Simulation summary

Q: What does PBEsol ΔSCF on r²SCAN+rVV10 geometries give for an N atom (bonded to 2 C and Sn; one of 2 alike) of intact adsorbed Sn(NMe2)4 on clean GaAs(110) (adsorption density 0.74 nm⁻²) (remark: its lab check passed, but had no case like this; partly dissociated, with a bond stretched by over 18%)?
A: The E<sub>B</sub>(N 1s) (adsorbate-free surface E<sub>vac</sub> = 0, calibrated to one experimental line) is 402.66 eV.

Q: What does RPBE ΔSCF on r²SCAN+rVV10 geometries give for an N atom (bonded to H and 2 C, and to Ru of the surface; donating an H bond to O) of intact adsorbed HNEt2 on O-precovered Ru(0001) (0.25 ML, hcp sites, 2×2) (adsorption density 0.99 nm⁻²) (remark: its lab check passed, but had no case like this)?
A: The N 1s core-level binding energy relative to E<sub>F</sub> (calibrated against one experimental peak) is 399.32 eV.

Task: estimate the r²SCAN ΔSCF on r²SCAN+rVV10 geometries result for an N atom (in C6H16NSi; bonded to 2 C and Si) of reacted SiH3(NiPr2) (split into C6H16NSi (on Cu) and H (on Cu)) on Cu(100) (clean surface) (adsorption density 0.99 nm⁻²) (remark: its lab check passed, but had no case like this; other products may be lower).
Answer: N 1s core-level binding energy relative to E<sub>F</sub> (calibrated against one experimental peak) 397.92 eV

Task: estimate the r²SCAN ΔSCF on r²SCAN+rVV10 geometries result for a surface N atom (bonded to 2 H and 2 Si; donating 2 H bonds to O; 1.3 Å below the adsorbate-free surface's top heavy atom) beside intact adsorbed AlCl3 on OH/NH-terminated β-Si<sub>3</sub>N<sub>4</sub>(0001) with 6.0 OH nm⁻² and 6.0 NH nm⁻² (adsorption density 0.67 nm⁻²) (remark: its lab check passed, but had no case like this; the surface is metastable, as it has a lower form; a bond of the surface opens).
Answer: E<sub>B</sub>(N 1s) (adsorbate-free surface E<sub>vac</sub> = 0, calibrated to one experimental line) 405.60 eV, ΔE<sub>B</sub>(N 1s) relative to the substrate line 2.78 eV, initial-state part of BE(N 1s) − BE(substrate N 1s) 2.10 eV and final-state (screening) contribution to the N 1s binding energy shift from the substrate line 0.68 eV

Task: estimate the PBEsol ΔSCF on r²SCAN+rVV10 geometries result for a surface N atom (bonded to H and 3 Ti, and to Mg of the adsorbate; 0.1 Å above the adsorbate-free surface's top heavy atom; one of 2 alike) beside the adsorbed product of the step N-H* + MgCp2 → N-Mg(C5H5)* + CpH on TiN(111), with a full layer of NH in the places of the next N (coverage 1.08 per nm²) (remark: its lab check passed, but had no case like this; an idealized termination; the product may have lower forms).
Answer: N 1s core-level binding energy relative to E<sub>F</sub> (calibrated against one experimental peak) 396.99 eV and ΔE<sub>B</sub>(N 1s) relative to the substrate line -0.44 eV

Task: estimate the r²SCAN ΔSCF on r²SCAN+rVV10 geometries result for a surface N atom (bonded to 3 Ga, and to S of the adsorbate; 0.1 Å above the adsorbate-free surface's top heavy atom) beside reacted SF6 (split into F3S (on N), F (on N) and 2 × F (on Ga)) on clean GaN(10-10) (adsorption density 1.01 nm⁻²) (remark: its lab check passed, but had no case like this; other products may be lower).
Answer: E<sub>B</sub>(N 1s) (adsorbate-free surface E<sub>vac</sub> = 0, calibrated to one experimental line) 402.43 eV, ΔE<sub>B</sub>(N 1s) relative to the substrate line 0.64 eV, initial-state part of BE(N 1s) − BE(substrate N 1s) 0.42 eV and final-state (screening) contribution to the N 1s binding energy shift from the substrate line 0.22 eV

Q: What does r²SCAN ΔSCF on r²SCAN+rVV10 geometries give for an N atom (in C12H33HfN4; bonded to H, 2 C and Hf) of reacted Hf(NEtMe)4 (turned into C12H33HfN4 (with H from the slab, on Ga and O)) on amorphous InGaZnO4 with 6.9 OH per nm² (coverage 0.43 per nm²) (remark: its lab check passed, but had no case like this; one small patch, and a learned potential made the glass; the surface is metastable, as it has a lower form; other products may be lower)?
A: The E<sub>B</sub>(N 1s) (adsorbate-free surface E<sub>vac</sub> = 0, calibrated to one experimental line) is 404.42 eV.

Q: What does r²SCAN ΔSCF on r²SCAN+rVV10 geometries give for an N atom (bonded to 2 C and Ta; one of 2 alike) of intact adsorbed Ta(NMe2)5 on W(110) (clean surface) (adsorption density 0.88 nm⁻²) (remark: its lab check passed, but had no case like this; partly dissociated, with a bond stretched by over 18%; at best metastable, as a reacted form is lower; the hole is probably overscreened in this small cell; a charge-transfer final state, so the main line may lie higher)?
A: The N 1s core-level binding energy relative to E<sub>F</sub> (calibrated against one experimental peak) is 398.02 eV.

Task: estimate the r²SCAN ΔSCF on r²SCAN+rVV10 geometries result for a surface N atom (bonded to 2 H and Si, and to Zr of the adsorbate; level with the adsorbate-free surface's top heavy atom; one of 2 alike) beside intact adsorbed ZrCl4 on amorphous Si<sub>2</sub>N<sub>2</sub>O terminated with 1.7 NH<sub>2</sub>, 3.4 OH and 3.4 NH per nm² (adsorption density 0.85 nm⁻²) (remark: its lab check passed, but had no case like this; one small patch, and a learned potential made the glass; the surface is metastable, as it has a lower form).
Answer: E<sub>B</sub>(N 1s) (adsorbate-free surface E<sub>vac</sub> = 0, calibrated to one experimental line) 404.35 eV, ΔE<sub>B</sub>(N 1s) relative to the substrate line 2.15 eV, initial-state part of BE(N 1s) − BE(substrate N 1s) 1.41 eV and final-state (screening) contribution to the N 1s binding energy shift from the substrate line 0.74 eV

Q: What does RPBE ΔSCF on r²SCAN+rVV10 geometries give for an N atom (bonded to 2 C and Hf; one of 2 alike) of intact adsorbed Hf(NMe2)4 on bare NiSi(010), in the setting Pnma, whose b is the shortest axis (coverage 0.44 per nm²) (remark: its lab check passed, but had no case like this; the thin slab distorts; the surface is metastable, as it has a lower form; partly dissociated, with a bond stretched by over 18%)?
A: The N 1s core-level binding energy relative to E<sub>F</sub> (calibrated against one experimental peak) is 398.06 eV.

Q: What does HSE06 ΔSCF on r²SCAN+rVV10 geometries give for an N atom (in a molecule with no bond to the surface; bonded to 2 C and W; one of 2 alike) of intact adsorbed W(NtBu)2(NMe2)2 on surface-hydroxylated (0001) α-Al<sub>2</sub>O<sub>3</sub> (areal density of bridging OH = 15.3 nm⁻²) (adsorption density 0.73 nm⁻²) (remark: its lab check passed, but had no case like this)?
A: The E<sub>B</sub>(N 1s) (adsorbate-free surface E<sub>vac</sub> = 0, calibrated to one experimental line) is 402.68 eV.

Task: estimate the HSE06 ΔSCF on r²SCAN+rVV10 geometries result for an N atom (in C6H17N3Zr; bonded to 2 C and Zr; N-C 1.35 to 1.46 Å, N-Zr 2.10 Å) of the adsorbed product of the step O-Zr(NMe2)3* + H → O-Zr(NMe2)2(NMeCH2)* + H2 (earlier: Zr(NMe2)4 binds at O-H and loses NMe2 as HNMe2) on hydroxylated α-cristobalite SiO<sub>2</sub>(101) (single silanols, 4.9 OH/nm²) (adsorption density 0.61 nm⁻²) (remark: its lab check passed, but had no case like this; the product may have lower forms).
Answer: E<sub>B</sub>(N 1s) (adsorbate-free surface E<sub>vac</sub> = 0, calibrated to one experimental line) 403.47 eV

Q: What does r²SCAN ΔSCF on r²SCAN+rVV10 geometries give for an N atom (in C8H24N4Zr; bonded to 2 C and Zr, and to Si of the surface; one of 2 alike) of reacted Zr(NMe2)4 (split into C4H12F2N2Zr (with F2 from the slab, with no bond to the surface) and 2 × C2H6N (on Si)) on Si(100)-(2×1) with the dangling bond of every dimer atom saturated by one F (adsorption density 0.85 nm⁻²) (remark: its lab check passed, but had no case like this; other products may be lower)?
A: The E<sub>B</sub>(N 1s) (adsorbate-free surface E<sub>vac</sub> = 0, calibrated to one experimental line) is 404.45 eV.

Q: What does HSE06 ΔSCF on r²SCAN+rVV10 geometries give for a surface N atom (bonded to 3 Al, and to B of the adsorbate; 0.1 Å above the adsorbate-free surface's top heavy atom) beside reacted BF3 (split into BF2 (on Al and N) and F (on Al)) on clean AlN(10-10) (adsorption density 1.08 nm⁻²) (remark: its lab check passed, but had no case like this; other products may be lower)?
A: The E<sub>B</sub>(N 1s) (adsorbate-free surface E<sub>vac</sub> = 0, calibrated to one experimental line) is 402.87 eV and the ΔE<sub>B</sub>(N 1s) relative to the substrate line is 1.74 eV.

Task: estimate the r²SCAN ΔSCF result for an N atom (bonded to 5 Ta at 2.07 to 2.34 Å; 2.3 Å from the defect's centre; 4.0 Å into the electrode from the electrode's other outer plane) at interstitial O (3.3 Å into the electrode from the electrode's outer plane) in a stack of TaN(001)/a-Al<sub>2</sub>O<sub>3</sub>/TaN(001) stack with 4.8 extra O atoms per nm² (remark: atoms' shifts narrowly missed their lab check; one small model of the interface; the stack has a lower, rebuilt form; includes a wider rearrangement of the stack).
Answer: N 1s BE (vs. E<sub>F</sub>, calibrated to one measured line) 397.07 eV and N 1s core-electron binding energy (CEBE) minus its mean inside the electrode without the defect -1.08 eV

Q: What does PBEsol ΔSCF on r²SCAN+rVV10 geometries give for an N atom (in C6H17HfN3; bonded to 2 C and Hf) of the adsorbed product of the step O-Hf(NMe2)3* + O → O-Hf(NMe2)2(NMeCH2)* + OH (earlier: Hf(NMe2)4 binds at O-H and loses NMe2 as HNMe2) on hydroxylated monoclinic HfO2(-111), with 2.3 terminal OH and 2.3 bridging OH per nm² (coverage 0.76 per nm²) (remark: its lab check passed, but had no case like this; the product may have lower forms)?
A: The E<sub>B</sub>(N 1s) (adsorbate-free surface E<sub>vac</sub> = 0, calibrated to one experimental line) is 402.86 eV.

Q: What does PBEsol ΔSCF on r²SCAN+rVV10 geometries give for an N atom (bonded to 2 C and Si, and to Cu of the surface) of intact adsorbed SiMe3(NMe2) on clean Cu<sub>2</sub>O(111) (adsorption density 0.81 nm⁻²) (remark: its lab check passed, but had no case like this; another termination may be more stable; the surface is metastable, as it has a lower form)?
A: The E<sub>B</sub>(N 1s) (adsorbate-free surface E<sub>vac</sub> = 0, calibrated to one experimental line) is 405.00 eV.

Task: estimate the r²SCAN ΔSCF on HSE06 geometries result for an added N atom (bonded to 2 Al at 1.84 to 1.94 Å, 1 Ga at 1.97 Å and 1 Zn at 2.00 Å; 1.2 Å into the amorphous Al2O3 from the interface) at an O vacancy with 2 N in place of 2 O beside it (charge +3; spin moment 1 μB; 1.3 Å into the amorphous Al2O3 from the interface) in a stack of a-Al<sub>2</sub>O<sub>3</sub>/a-InGaZn<sub>4</sub>O<sub>7</sub> stack (remark: atoms' shifts narrowly missed their lab check; one small model of the interface; the mean of any spin-split line; includes a wider rearrangement of the stack; atoms move off their sites).
Answer: core-level N 1s binding energy (on a scale that puts the mean O 1s line of the amorphous Al2O3 at 531 eV, calibrated to one measured line of each element) 397.42 eV

Q: What does r²SCAN ΔSCF on r²SCAN+rVV10 geometries give for an N atom (in C4H11NSi; bonded to 2 C and Si, and to Mo of the surface) of reacted SiH3(NEt2) (split into C4H11NSi (on Mo) and 2 × H (on Mo)) on bare Mo(110) (coverage 0.89 per nm²) (remark: its lab check passed, but had no case like this; other products may be lower)?
A: The N 1s core-level binding energy relative to E<sub>F</sub> (calibrated against one experimental peak) is 399.01 eV.

Q: What does HSE06 ΔSCF on r²SCAN+rVV10 geometries give for an N atom (in C6H18N3Sn; bonded to 2 C and Sn) of reacted Sn(NMe2)4 (split into C6H18N3Sn (on In) and C2H6N (on P)) on clean InP(110) (adsorption density 0.68 nm⁻²) (remark: its lab check passed, but had no case like this; other products may be lower)?
A: The E<sub>B</sub>(N 1s) (adsorbate-free surface E<sub>vac</sub> = 0, calibrated to one experimental line) is 402.18 eV.

Task: estimate the HSE06 ΔSCF on r²SCAN+rVV10 geometries result for an N atom (in C8H24N4Ta; bonded to 2 C and Ta, and to Ti of the surface; one of 3 alike) of the adsorbed product of the step Ta(NMe2)5 → Ta(NMe2)4* + NMe2* on bare anatase TiO2(101) (coverage 0.86 per nm²) (remark: its lab check passed, but had no case like this; the product may have lower forms).
Answer: E<sub>B</sub>(N 1s) (adsorbate-free surface E<sub>vac</sub> = 0, calibrated to one experimental line) 403.78 eV

Q: What does r²SCAN ΔSCF on r²SCAN+rVV10 geometries give for an N atom (in C8H26N4Sn; bonded to 2 C and Sn; accepting an H bond from O) of reacted Sn(NMe2)4 (turned into C8H26N4Sn (with H2 from the slab, on Ge)) on Si<sub>0.5</sub>Ge<sub>0.5</sub>(100) with all dimers as OH–Si–Ge–H, alternating in orientation along the row (adsorption density 0.82 nm⁻²) (remark: its lab check passed, but had no case like this; one random arrangement of the alloy; other products may be lower)?
A: The E<sub>B</sub>(N 1s) (adsorbate-free surface E<sub>vac</sub> = 0, calibrated to one experimental line) is 402.92 eV.

Q: What does HSE06 ΔSCF on r²SCAN+rVV10 geometries give for an N atom (in C11H25HfN3; bonded to H, 2 C and Hf) of reacted HfCp(NMe2)3 (turned into C11H25HfN3 (with H2 from the slab, on O)) on hydroxylated (010) surface of β-Ga<sub>2</sub>O<sub>3</sub> with OH densities of 5.8 nm⁻² (terminal) and 5.8 nm⁻² (bridging) (adsorption density 0.73 nm⁻²) (remark: its lab check passed, but had no case like this; other products may be lower)?
A: The E<sub>B</sub>(N 1s) (adsorbate-free surface E<sub>vac</sub> = 0, calibrated to one experimental line) is 405.74 eV.

Q: What does RPBE ΔSCF on r²SCAN+rVV10 geometries give for an N atom (in H6NSi3; bonded to 3 Si, and to Pd of the surface) of reacted trisilylamine (split into H6NSi3 (on Pd) and 3 × H (on Pd)) on Pd(111) (clean surface) (adsorption density 0.95 nm⁻²) (remark: its lab check passed, but had no case like this; other products may be lower)?
A: The N 1s core-level binding energy relative to E<sub>F</sub> (calibrated against one experimental peak) is 397.06 eV.

Q: What does RPBE ΔSCF on r²SCAN+rVV10 geometries give for an N atom (in NH; bonded to H, and to 3 Al of the surface) of the adsorbed product of the step NH2* → NH* + H* (earlier: NH2 is adsorbed alone) on Al(111) (clean surface) (adsorption density 0.91 nm⁻²) (remark: its lab check passed, but had no case like this; the product may have lower forms)?
A: The N 1s core-level binding energy relative to E<sub>F</sub> (calibrated against one experimental peak) is 397.48 eV.

Task: estimate the PBEsol ΔSCF on r²SCAN+rVV10 geometries result for an N atom (bonded to H, N and C) of intact adsorbed benzotriazole on bare monoclinic ZrO2(-111) (coverage 0.75 per nm²) (remark: its lab check passed, but had no case like this).
Answer: E<sub>B</sub>(N 1s) (adsorbate-free surface E<sub>vac</sub> = 0, calibrated to one experimental line) 407.48 eV

Task: estimate the r²SCAN ΔSCF on r²SCAN+rVV10 geometries result for a surface N atom (bonded to 4 Ta, and to Al of the adsorbate; 0.2 Å above the adsorbate-free surface's top heavy atom) beside intact adsorbed AlEt3 on distorted, bare (100) slab of cubic TaN (adsorption density 0.65 nm⁻²) (remark: its lab check passed, but had no case like this; the thin slab distorts; the surface is metastable, as it has a lower form; the slab is probably too thin, so it may be 0.4 eV off).
Answer: N 1s core-level binding energy relative to E<sub>F</sub> (calibrated against one experimental peak) 397.75 eV, ΔE<sub>B</sub>(N 1s) relative to the substrate line -0.68 eV, initial-state part of BE(N 1s) − BE(substrate N 1s) -0.86 eV and final-state (screening) contribution to the N 1s binding energy shift from the substrate line 0.18 eV